DFT results

We ran r²SCAN on SrLa₃Al₂ in Pmc2₁ and found that its optical dielectric constant (real part, 633 nm) is -3.7 and its imaginary part of the dielectric function at 633 nm is 21. When ScRh₄Sn₃ in I4/mmm is calculated with r²SCAN, the optical dielectric constant (real part, 633 nm) is 2.9 and the imaginary part of the dielectric function at 633 nm is 15. When Ta4NiRh in I422 is calculated with r²SCAN, the optical dielectric constant (real part, 633 nm) is -2.1 and the imaginary part of the dielectric function at 633 nm is 30. We ran r²SCAN on Zr₂SnP in R3m and found that its optical dielectric constant (real part, 633 nm) is 6.2 and its imaginary part of the dielectric function at 633 nm is 19. When Y₄ZrAl₅ in P4/mmm is calculated with r²SCAN, the optical dielectric constant (real part, 633 nm) is -1.6 and the imaginary part of the dielectric function at 633 nm is 30. We ran r²SCAN on ScCo₂RuB in P4/mmm and found that its optical dielectric constant (real part, 633 nm) is 12 and its imaginary part of the dielectric function at 633 nm is 24. When NbCoGa in P6₃/mmc is calculated with r²SCAN, the optical dielectric constant (real part, 633 nm) is -0.90 and the imaginary part of the dielectric function at 633 nm is 27. When Sc₅Mg₄Hf in P4/mmm is calculated with r²SCAN, the optical dielectric constant (real part, 633 nm) is -5.3 and the imaginary part of the dielectric function at 633 nm is 15. We ran r²SCAN on Hf₂Ga in P6₃/mmc and found that its optical dielectric constant (real part, 633 nm) is 3.9 and its imaginary part of the dielectric function at 633 nm is 19. When Au₆Zn₆Ga in P6/mmm is calculated with r²SCAN, the optical dielectric constant (real part, 633 nm) is -22 and the imaginary part of the dielectric function at 633 nm is 20. We ran r²SCAN on ZrTiAu₂Ge₄ in P4mm and found that its optical dielectric constant (real part, 633 nm) is -0.65 and its imaginary part of the dielectric function at 633 nm is 29. When Pd₆PtIn₂ in Fmmm is calculated with r²SCAN, the optical dielectric constant (real part, 633 nm) is -9.0 and the imaginary part of the dielectric function at 633 nm is 16. When Ca₂ScPt₇Si₃ in I4̄m2 is calculated with r²SCAN, the optical dielectric constant (real part, 633 nm) is -0.48 and the imaginary part of the dielectric function at 633 nm is 24. When CaPt₂Au₃ in P6/mmm is calculated with r²SCAN, the optical dielectric constant (real part, 633 nm) is -4.6 and the imaginary part of the dielectric function at 633 nm is 15. We ran r²SCAN on Rh₂ZnGe in Fm3̄m and found that its optical dielectric constant (real part, 633 nm) is 6.4 and its imaginary part of the dielectric function at 633 nm is 17. We ran r²SCAN on AuZnAl in Fddd and found that its optical dielectric constant (real part, 633 nm) is -20 and its imaginary part of the dielectric function at 633 nm is 6.5. When Heusler TmAu₂In in Fm3̄m is calculated with r²SCAN, the optical dielectric constant (real part, 633 nm) is -20 and the imaginary part of the dielectric function at 633 nm is 11. When Zr₂AuAl in Pmmm is calculated with r²SCAN, the optical dielectric constant (real part, 633 nm) is -1.8 and the imaginary part of the dielectric function at 633 nm is 18. When Mg6Pd2Pt in P-3m1 is calculated with r²SCAN, the optical dielectric constant (real part, 633 nm) is -11 and the imaginary part of the dielectric function at 633 nm is 12. We ran r²SCAN+rVV10 on Cs₂BiTe₃ in Cmcm and found that its optical dielectric constant (real part, 633 nm) is 4.8 and its imaginary part of the dielectric function at 633 nm is 3.2. When ScCoGa4 in Cmcm is calculated with r²SCAN, the optical dielectric constant (real part, 633 nm) is 1.9 and the imaginary part of the dielectric function at 633 nm is 27. We ran r²SCAN on YPtZn in P6̄2m and found that its optical dielectric constant (real part, 633 nm) is -5.3 and its imaginary part of the dielectric function at 633 nm is 14. When La₃PtSe₂ in Immm is calculated with r²SCAN+rVV10, the optical dielectric constant (real part, 633 nm) is 2.5 and the imaginary part of the dielectric function at 633 nm is 5.1. We ran r²SCAN on Co₂WGa in P4/mmm and found that its optical dielectric constant (real part, 633 nm) is 2.7 and its imaginary part of the dielectric function at 633 nm is 21. We ran r²SCAN on Sc₃C₂F in Immm and found that its optical dielectric constant (real part, 633 nm) is 7.8 and its imaginary part of the dielectric function at 633 nm is 8.5. We ran r²SCAN on Y₄AgZn₃ in R3̄m and found that its optical dielectric constant (real part, 633 nm) is 0.23 and its imaginary part of the dielectric function at 633 nm is 15. We ran r²SCAN on Sc₃Cu₂In₃ in P6̄2m and found that its optical dielectric constant (real part, 633 nm) is -2.6 and its imaginary part of the dielectric function at 633 nm is 20. When TaPd in P4/nmm is calculated with r²SCAN, the optical dielectric constant (real part, 633 nm) is 6.3 and the imaginary part of the dielectric function at 633 nm is 22. We ran r²SCAN on LaPt₃B in P4mm and found that its optical dielectric constant (real part, 633 nm) is 3.3 and its imaginary part of the dielectric function at 633 nm is 35. When Y₃Pd₇Au₂ in R3̄m is calculated with r²SCAN, the optical dielectric constant (real part, 633 nm) is -4.4 and the imaginary part of the dielectric function at 633 nm is 20. When Zr4C2Sb in Cmcm is calculated with r²SCAN, the optical dielectric constant (real part, 633 nm) is 2.4 and the imaginary part of the dielectric function at 633 nm is 14. We ran r²SCAN on MoIr in P4/mmm and found that its optical dielectric constant (real part, 633 nm) is 2.4 and its imaginary part of the dielectric function at 633 nm is 36.